CaCo2GeO6 (space group C2/m) (temperature: 300) was studied in Boltzmann equation in the hybrid HSE06, where its HSE06 lattice thermal conductivity κ_lat at 300 K, averaged over x, y and z equals 21.7 W m⁻¹ K⁻¹, its HSE06-BTE phonon thermal conductivity at 300 K, minimised over all directions equals 7.02 W m⁻¹ K⁻¹, its highest-to-lowest directional ratio of lattice thermal conductivity κl at 300 K obtained by solving the BTE with HSE06 equals 4.20, its average phonon linewidth-to-frequency ratio at 300 K from the Boltzmann transport equation with HSE06 equals 0.70 % and its relative coherence contribution to the lattice thermal conductivity at 300 K (BTE, HSE06) equals 1.00 %.

Within Boltzmann equation in the hybrid HSE06, SrCuPt₂O₆ (space group Cmmm, No. 65) (temperature: 300) (remark: without scattering by spins) is found to have a HSE06 lattice thermal conductivity κ_lat at 300 K, averaged over x, y and z of 42.6 W m⁻¹ K⁻¹, a HSE06-BTE phonon thermal conductivity at 300 K, minimised over all directions of 29.22 W m⁻¹ K⁻¹ and a highest-to-lowest directional ratio of lattice thermal conductivity κl at 300 K obtained by solving the BTE with HSE06 of 2.13.